r²SCAN+U predicts that CeB4O6(OH)2Cl [Cc, no. 9] (remark: without LO-TO splitting) has a top optical phonon of 3645 cm⁻¹.

r²SCAN gives the O 1s core level of Sr3Cu3(PO4)4 [P2_1/c, no. 14] (reference: IrO2, in space group 136) a binding energy from the valence band top of 529.90 eV, a binding energy shift of -0.10 eV, an initial state part of the shift of -2.52 eV and a screening part of the shift of 2.42 eV.

r²SCAN+rVV10 predicts that Rb2Ge2S5 [C2/c, no. 15] (300 K) has a median free path (heat carriers) of 13 nm, a median speed (heat carriers) of 1.4 km/s and a median lifetime (heat carriers) of 7.8 ps.

r²SCAN+SOC predicts that valence-band holes in Sr4PtO6 [R-3c, no. 167] (remark: The holes are so heavy that they may hop rather than move in bands, which the calculation assumes) has a Seebeck coefficient at 300 K (doping 1e+18 per cm³) of 760 μV/K, a Seebeck coefficient at 300 K (doping 1e+19 per cm³) of 562 μV/K, a Seebeck coefficient at 300 K (doping 1e+20 per cm³) of 363 μV/K and a Seebeck coefficient at 300 K (doping 1e+21 per cm³) of 160 μV/K.